Calculated properties

Compound & Case & Theory & Remark & Result \\
\hline
C substituting for one Ni atom at a depth of 0.7 Å in Si-terminated NiSi$_2$(111) & off-site relaxation of C & rev-vdW-DF2 & - & C z-coordinate relative to the top atoms of the clean slab (positive towards vacuum) -1.27 Å; C off-centering distance 0.83 Å; nearest-neighbor C–Si distance 1.90 Å; Bader effective charge of C -2.55 e; largest atomic displacement in the host lattice 0.78 Å \\
substitutional C at the Ru site 2.2 Å below the Ru/Si-terminated (110) surface of CsCl-type RuSi & off-site relaxation of C & rev-vdW-DF2 & metastable, as the impurity lies lower away from the site & C z-coordinate relative to the top atoms of the clean slab (positive towards vacuum) -3.14 Å; C off-centering distance 2.07 Å; nearest-neighbor C–Si distance 1.79 Å; nearest-neighbor C–Ru distance 2.12 Å; Bader effective charge of C -1.80 e; largest atomic displacement in the host lattice 0.39 Å \\
substitutional C impurity at a lattice site 4.4 Å beneath the (111) surface of Ir & off-site relaxation of C & rev-vdW-DF2 & - & C z-coordinate relative to the top atoms of the clean slab (positive towards vacuum) -3.36 Å; C off-centering distance 1.81 Å; nearest-neighbor C–Ir distance 2.01 Å; Bader effective charge of C -0.50 e; largest atomic displacement in the host lattice 0.10 Å \\
C-substituted IrSi(011) (Si-terminated, one Si → C, site depth 2.7 Å) & carbon atom shifts off its nominal site on relaxing, crystal axes b < a < c & rev-vdW-DF2 & - & C z-coordinate relative to the top atoms of the clean slab (positive towards vacuum) -2.54 Å; C off-centering distance 0.89 Å; nearest-neighbor C–Ir distance 1.99 Å; Bader effective charge of C -0.41 e; largest atomic displacement in the host lattice 1.01 Å \\
substitutional C impurity at a lattice site 3.9 Å beneath the (100) surface of Pd & off-site relaxation of C & rev-vdW-DF2 & - & C z-coordinate relative to the top atoms of the clean slab (positive towards vacuum) -1.69 Å; C off-centering distance 2.19 Å; nearest-neighbor C–Pd distance 1.94 Å; Bader effective charge of C -0.22 e; largest atomic displacement in the host lattice 0.25 Å \\
transition state for C diffusion into Co/Si-terminated CoSi(100) & 1.3 C/nm², most stable subsurface site at depth ≤ 2.15 Å ↔ most stable site at depth 2.15–4.3 Å & rev-vdW-DF2 & - & C z-coordinate relative to the top atoms of the clean slab (positive towards vacuum) -3.74 Å; nearest-neighbor C–Si distance 1.85 Å; nearest-neighbor C–Co distance 1.98 Å; Bader effective charge of C -1.97 e \\
C substituting for one Al atom at a depth of 2.2 Å in Al/Rh-terminated RhAl(110) & off-site relaxation of C & rev-vdW-DF2 & run without spin, though it may be magnetic & C z-coordinate relative to the top atoms of the clean slab (positive towards vacuum) -1.27 Å; C off-centering distance 1.31 Å; nearest-neighbor C–Rh distance 1.94 Å; nearest-neighbor C–Al distance 2.21 Å; Bader effective charge of C -0.72 e; largest atomic displacement in the host lattice 0.50 Å \\
interstitial C atom beneath the NbSi$_2$(10-12) surface with Si termination & 1.0 C atoms/nm², lowest-energy site within 2.15 Å below the surface & rev-vdW-DF2 & a host atom moved far off its site & C z-coordinate relative to the top atoms of the clean slab (positive towards vacuum) -1.23 Å; nearest-neighbor C–Si distance 1.86 Å; Bader effective charge of C -2.24 e \\
C in place of one Mo atom 1.5 Å below the Si-terminated Mo3Si(110) surface & C relaxes off the site & rev-vdW-DF2 & - & C z-coordinate relative to the top atoms of the clean slab (positive towards vacuum) -1.04 Å; C off-centering distance 1.12 Å; nearest-neighbor C–Si distance 1.93 Å; nearest-neighbor C–Mo distance 2.13 Å; Bader effective charge of C -1.47 e; largest atomic displacement in the host lattice 0.45 Å \\
substitutional C at the Ti site 1.0 Å below the Si-terminated C54-TiSi$_2$(111) surface & axis convention a < b < c, C relaxes away from the substitutional site & rev-vdW-DF2 & the clean surface is partly reconstructed & C z-coordinate relative to the top atoms of the clean slab (positive towards vacuum) 0.08 Å; C off-centering distance 2.38 Å; nearest-neighbor C–Si distance 1.83 Å; nearest-neighbor C–Ti distance 2.22 Å; Bader effective charge of C -2.34 e; largest atomic displacement in the host lattice 0.89 Å \\
C in place of one Al atom 5.3 Å below the Al-terminated Al3Ta(110) surface & C relaxes off the site & rev-vdW-DF2 & - & C z-coordinate relative to the top atoms of the clean slab (positive towards vacuum) -5.30 Å; C off-centering distance 2.21 Å; nearest-neighbor C–Al distance 1.96 Å; nearest-neighbor C–Ta distance 2.05 Å; Bader effective charge of C -2.46 e; largest atomic displacement in the host lattice 0.20 Å \\
substitutional C impurity at a lattice site 1.2 Å beneath the (110) surface of Rh & off-site relaxation of C & rev-vdW-DF2 & - & C z-coordinate relative to the top atoms of the clean slab (positive towards vacuum) 0.14 Å; C off-centering distance 1.35 Å; nearest-neighbor C–Rh distance 2.01 Å; Bader effective charge of C -0.43 e; largest atomic displacement in the host lattice 0.37 Å \\